Within r²SCAN, 1/6[11-2](111) slip in platinum (Pt) (Fm-3m) (compressed by 3% perpendicular to the plane, with the work term for that constant stress included) (remark: not checked against measurements) is found to have an unstable stacking fault energy γ_usf with relaxation only normal to the slip plane of 457 mJ/m², a normalised shear displacement at the peak of the γ-line, out-of-plane relaxation only of 0.77, a maximum restoring stress, relaxation along the plane normal only of 6.40 GPa and a generalized stacking fault energy (GSFE) at the end of the slip path, relaxed only normal to the fault plane of 435 mJ/m².

Within ωB97M-V//ωB97X-D3(BJ), the gas-phase dissociative ionization e⁻ + AlH(OMe) → Al(OMe)⁺ + H + 2 e⁻ (remark: not checked against measurements) is found to have a thermodynamic energy threshold E_thr at 0 K of 10.12 eV.

Within r²SCAN, an O atom (bonded to 2 Ga and 1 Zn; 3.88 Å from the defect) at an O vacancy holding one H (charge -1; as H on metal; the missing O was bonded to 2 Ga and 2 Zn; nearest metals Ga at 1.4 Å, Ga at 1.7 Å, Ga at 2.1 Å, Ga at 3.0 Å and Ga at 3.6 Å) in amorphous GaZnO_x (Ga/Zn = 5/1) (remark: not checked against measurements; a learned potential made the glass; metals trap two of the electrons, and in HSE06 such forms are almost never as stable as charge +1; without the cell's charged background, about 0.2 eV higher per unit of positive charge; with the core hole its sign may differ) is found to have a ΔEB(O 1s, initial state) with respect to the pristine-film O average of 0.15 eV and a ΔEB(O 1s, initial state) with respect to the same site in the defect-free cell of -0.14 eV.

the gas-phase dissociation WF4Cl⁻ → WF4⁻ + Cl was studied in ωB97M-V//ωB97X-D3(BJ) (remark: not checked against measurements), where its energy change on dissociation at 0 K equals 3.82 eV.

An O atom (bonded to 1 In, 1 Ga and 1 Zn at 1.84 to 2.09 Å) in a-InGaZnO (In:Ga:Zn = 2:2:1) (pristine, quenched model 5) was studied in r²SCAN (remark: such values missed their lab check; a learned potential made the glass), where its C_Q(¹⁷O) equals 4.70 MHz and its quadrupole asymmetry parameter η equals 0.44.

Within r2SCAN+rVV10, a freestanding Hf0.5Zr0.5O2 membrane with (100) faces and 6 cation layers, derived from the monoclinic P21/c polymorph (Hf planes alternating with Zr planes, H2O coverage: 1 per 27 Å² cell on each face) (remark: this method missed its lab check) is found to have a γ_surf (mean of both faces, relative to the crystal and free H2O at 0 K) of 0.91 J m⁻² and an adsorption energy per H2O relative to the bare film (negative if favorable) of -1.978 eV.

Within HSE06-D3(BJ)//r2SCAN+rVV10 with a ωB97M-V cluster correction, the reaction H2S(g) → SH* + H* (dissociative adsorption) at two bonded surface atoms (bare Ge and bare Ge) on H-covered Ge(110) surface, apart from the reacting sites (1.36 nm² surface cell) (remark: not checked against measurements) is found to have a reactant adsorption energy (negative if bound) of -0.76 eV and a reaction energy relative to the separated reactants of -1.93 eV.

the reaction Ir(CH2CHCCH2)(Cp)* → Ir(Cp)* + CH2CHCCH2* on Ir(211) was studied in harmonic transition-state theory on r2SCAN+rVV10//rev-vdW-DF2 (remark: the same calculation in rev-vdW-DF2 missed its lab check on barriers), where its log₁₀ of the forward rate constant kf (s⁻¹) at 200 °C equals 9.3, its log₁₀ of the forward rate constant kf (s⁻¹) at 300 °C equals 10.1, its log₁₀ of the forward rate constant kf (s⁻¹) at 400 °C equals 10.7 and its log10(k_rev/s⁻¹) at 300 °C, per site at unit coverages equals 6.3.

Within r2SCAN+rVV10 on rescaled r2SCAN geometries, S bound to the Al vacancy in ruthenium aluminide (RuAl) (Pm-3m) (S with 8 Ru and 6 Al neighbors, including Al vacancy formation, chemical potentials from gaseous S2 for S and the pure element for Al) (remark: not checked against measurements) is found to have a solution energy without ZPE correction of 0.59 eV and a zero-point-corrected dissolution energy (zero-point term from r²SCAN) of 0.60 eV.

The reaction Ge-H* + PH3 → Ge-PH2* + H2 on (2×1)-reconstructed Si0.5Ge0.5(100) with each dimer atom capped by one H (10 Pa gas pressure, 1.22 nm² cell) was studied in transition-state theory on ωB97M-V//r2SCAN+rVV10 (remark: r2SCAN+rVV10 missed its lab check on sticking probabilities; one random arrangement of the alloy; with estimated vibrations), where its log10 of the site-normalized net reaction rate in s⁻¹ at 150 °C, with competing channels neglected equals -26.2, its log10 of the site-normalized net reaction rate in s⁻¹ at 250 °C, with competing channels neglected equals -21.0, its log10 of the site-normalized net reaction rate in s⁻¹ at 350 °C, with competing channels neglected equals -17.4 and its log10 of the site-normalized net reaction rate in s⁻¹ at 450 °C, with competing channels neglected equals -14.8.

the splitting of GeH(SiH3)2-GeH3 (a cluster standing in for SiGe) at its Ge-Ge bond by HF in water (3 additional explicit water molecules, 1 M etchant, direct pathway without adduct formation) was studied in ωB97M-V/SMD//B3LYP-D4 (remark: this method missed its lab check), where its ΔG(separated reactants → reactant complex) at 25 °C equals 28.7 kJ mol⁻¹, its relative free energy of the TS (Ge-F formation, Ge-Ge cleavage and 4 H transfers, separated reactants = 0, 25 °C) equals 170.3 kJ mol⁻¹ and its free energy of the product complex with respect to the isolated reactants at 25 °C equals 39.0 kJ mol⁻¹.

Si3N4(10-10) (β phase, clean surface + 4.5 adsorbed HCl per nm²) (1.32 nm² surface cell) was studied in rev-vdW-DF2//r2SCAN+rVV10 (remark: a rebuilt layer, which a real surface needn't reach), where its change in vacuum level on surface modification, aligned to the potential in the slab interior equals -0.56 eV.

The reaction Si-O + HF → Si-F + H-O of one molecule with one Si-O bond in densified non-crystalline SiO2 (attack on Si bonded to 4 O, cleaving one typical 1.63 Å bond to O that bridges 2 Si at 148°) was studied in PBE0-D3(BJ) on r2SCAN+rVV10 geometries (remark: not checked against measurements; the glass is a bond-switching model), where its encounter complex energy relative to the infinitely separated molecule and glass equals 0.82 eV.

The band of the O-H stretch of hydrogen-bonded OH bonded to two Hf (the lower in wavenumber of 2 such; one mode per cell) at the reacting site after the step O-H* + HfI4 → O-HfI3* + HI on hydroxylated monoclinic HfO2(-111) slab carrying 2.3 bridging and 2.3 terminal OH groups per square nanometer (cell area 1.3 nm²) was studied in GGA-PBEsol (remark: such values missed their lab check in r2SCAN+rVV10; the product may have lower forms), where its harmonic wavenumber equals 2523 cm^-1.

dissociation of adsorbed SiBrCH3 into SiCH3* and Br* on Si-terminated t-MoSi2(112) (tetragonal) was studied in optB88-vdW//rev-vdW-DF2 (remark: the same calculation in rev-vdW-DF2 missed its lab check), where its intrinsic activation energy of the surface step, from the adsorbed reactant equals 0.22 eV.

Within HSE06+D3(BJ), an O vacancy near the interface between amorphous HfO2 and monolayer WSe2, HfO2 on top (6.3 Å deep in amorphous HfO2 from interface 2, site coordinated to 3 Hf, EF = 0 measured from the VBM of 1L WSe2, molecular O2 reference) (remark: one site in one model; not checked against measurements) is found to have a formation energy (q = +1) of 5.47 eV and a formation energy (q = 0) of 6.81 eV.

One H2 molecule in Si40C44H60 model of a-SiC:H at 42 at% H (at one cell's bottleneck, in a ring of 9 Si and 9 C atoms, centred 1.65 Å from the nearest atom of the undisturbed glass, closest contact H to H 1.85 Å, at the transition state) was studied in r2SCAN+rVV10 (remark: the glass is a bond-switching model), where its total Bader charge of the molecule equals -0.03 e, its bond length of the molecule equals 0.739 Å, its greatest distance moved by any atom of the glass equals 0.46 Å and its strain energy stored in the glass equals 0.22 eV.

the decomposition of chemisorbed or physisorbed CH3CHCHC to surface-bound CH2CHCHC and H on N/Ti-terminated TiN(100) was studied in harmonic transition-state theory on RPBE//rev-vdW-DF2, where its log₁₀ of the forward rate constant kf (s⁻¹) at 200 °C equals -0.7, its log₁₀ of the forward rate constant kf (s⁻¹) at 300 °C equals 1.5, its log₁₀ of the forward rate constant kf (s⁻¹) at 400 °C equals 3.1 and its log10(k_rev/s⁻¹) at 300 °C, per site at unit coverages equals 7.0.

Within HSE06 at r2SCAN's lattice, the carbon–carbon complex (C_{O}–C_{O}) in α-alumina (R-3c) (charge -2, C1 symmetry, local vibrational mode: the 2nd highest of 2 found about its light atoms, shared by the defect's C and C) (remark: its lab check passed, but had no case like this) is found to have a harmonic wavenumber of 963 cm^-1.

Within RPBE, the fcc Ir(111) / 4 atomic planes of CsCl-type NiAl(110) / fcc Ir(111) junction (listed from the bottom up, matched at 13:7:13 surface cells, strained by up to 1.8%, close-packed rows parallel, the two leads twinned) (remark: the same calculation in r2SCAN missed its lab check; an idealized interface) is found to have an adhesion energy per unit area at the upper Ir/NiAl interface of 3.54 J m⁻².

Within r2SCAN+rVV10, the reaction Si-O + NH3 → Si-NH2 + H-O of one molecule with one Si-O bond in amorphous SiOₓ with x = 1.75 (modelled as Si40O70) (at one 1.61 Å bond picked as typical, with the attacked Si bonded to 4 O, and the leaving O to 2 Si at an angle of 142° to the bond) (remark: barely checked against measurements; the glass is a bond-switching model; other bonds change too; probably about 0.2 eV too low, to judge by coupled cluster on molecules; includes the molecule's move from another atom, where it may react more easily) is found to have an activation energy Ea from the lowest-energy pre-reaction state at the bond of 2.16 eV.

the reaction SiI3CH2CHCH2* → SiI2CH2CHCH2* + I* on Si-terminated CoSi2(111) was studied in RPBE//rev-vdW-DF2 (remark: not checked against measurements), where its ΔrE for separately adsorbed species equals -0.96 eV.

Within LAK ΔSCF on r2SCAN geometries, the metal atom (of those within 4 Å) whose 1s level changes most at interstitial H (charge +1) in a-InGaZnO (In:Ga:Zn = 1:1:4) (remark: not checked against measurements; a learned potential made the glass; most sites include a lasting rearrangement of the glass) is found to have a 1σ spread of the In 3d core-level binding-energy shift over 4 sites where that atom is In of 0.34 eV.

Interstitial W in 4H-SiC (P63mc) (4H polytype, neutral, 1e20 defects/cm³, averaged over directions) was studied in PBEsol (partly with r2SCAN force constants) + T-matrix and Boltzmann transport (remark: the same calculation in r2SCAN missed its lab check; from a small supercell, whose images affect the defect strongly; the force constants are rough), where its lattice thermal conductivity κL at 200 K equals 136 W/mK, its lattice thermal conductivity κL at 400 K equals 77.6 W/mK and its lattice thermal conductivity κL at 600 K equals 58.6 W/mK.

The reaction H(g) → H(surface) on bare Cu(110) following hydrogen adsorption, 2.8 × 10¹⁴ cm⁻² H added (0.72 nm² surface cell) was studied in RPBE//r2SCAN+rVV10 (remark: r2SCAN+rVV10 missed its lab check), where its mean energy change of the reaction on going from zero to this coverage equals -2.28 eV.

Within GGA-PBEsol, rutile TiO2 with 2 Ga for Ti and 2 Sb for Ti in 8 formula units (lowest arrangement found, stress-free, space group Cmmm, the ideal rutile cell's axes a ≤ b) (remark: not checked against measurements) is found to have an a of 4.621 Å, a unit cell parameter b of 4.621 Å, a lattice constant c of 2.988 Å, a Vf.u. of 31.91 Å3 and a largest deviation of α, β or γ from 90° of 0.1 °.

Within r²SCAN, an antimony dopant on a nitrogen site in aluminum nitride (AlN) (q = 0) is found to have a mean QTAIM charge q(Al) of 4 atoms 2.4 Å from the centre of the defect of 2.33 e, a Q_Al (Bader, single atom at r = 3.1 Å from the defect centre) of 2.40 e, a mean QTAIM charge q(N) of 9 atoms 3.2 Å from the centre of the defect of -2.40 e, a Q_N (Bader, single atom at r = 3.3 Å from the defect centre) of -2.41 e and a Q_N (Bader, single atom at r = 4.8 Å from the defect centre) of -2.42 e.

interstitial O in a non-crystalline In-Ga-Zn mixed oxide (In:Ga:Zn = 2:1:1 by moles of metal) (at a site where it rests at charge 0 as a peroxide ion, with O bonded to Zn at 2.06 Å, In at 2.18 Å, In at 2.40 Å, and O bonded to In at 2.16 Å, In at 2.19 Å, Zn at 2.28 Å, Fermi level at the conduction band minimum, against ½O2) was studied in HSE06 (relaxed in HSE06) (remark: a learned potential made the glass; not checked against measurements, and a related check on crystals missed; one site in one model), where its defect formation energy, q = 0 equals 0.99 eV, its defect formation energy, q = -1 equals 0.46 eV and its defect formation energy, q = -2 equals -0.67 eV.

Within r2SCAN+rVV10 on r2SCAN geometries, amorphous Si3N4 with one added Pb atom (charge state q = +2, electron chemical potential at midgap, average over the cells' most stable sites) (remark: not checked against measurements; a learned potential made the glass; the guest binds to a flaw of the glass in some cells) is found to have a solution energy relative to bulk Pb of 2.36 eV and a solution energy relative to a free Pb atom of -0.74 eV.

the WN/o-Hf0.5Zr0.5O2/WN stack in short circuit ((111)-oriented Pca2_1 film, W-terminated (0001) electrodes) (6 cation planes thick, ordered alloy, NiAs-type WN strained to fit the film, abrupt single-domain model, polarization counted from cubic fluorite, planes counted from the interface that the polarization points away from) was studied in r2SCAN+rVV10 (remark: not checked against measurements), where its average cation Bader charge in cation layer 1 equals 2.52 e, its average cation Bader charge in cation layer 2 equals 2.67 e, its average cation Bader charge in cation layer 3 equals 2.67 e, its average cation Bader charge in cation layer 4 equals 2.67 e, its average cation Bader charge in cation layer 5 equals 2.67 e and its average cation Bader charge in cation layer 6 equals 2.41 e.

Within LC-ωPBE, a Si dangling bond (backed by three C) near the interface of SiO2 on the polar faces of 4H-SiC (0.8 Å into the 4H-SiC from interface 1, the Si face, (0001), of 4H-SiC against SiO2, total charge 0, reaction: Si• + HF → Si-F + H) (remark: one path at one site in one model; the released atom ends up bonded, not free; more than one step, with one saddle converged; not checked against measurements) is found to have an activation barrier in the forward direction of 1.40 eV and a reverse reaction barrier of 3.32 eV.

Within RPBE + defect scattering theory, an aluminum interstitial in Ru2Al3 (I4/mmm) (remark: not checked against measurements; may not be converged with the cell's size; a host atom left its site as it relaxed) is found to have a Δρ0,avg/c in the dilute limit of 25.7 μΩ cm per at.%.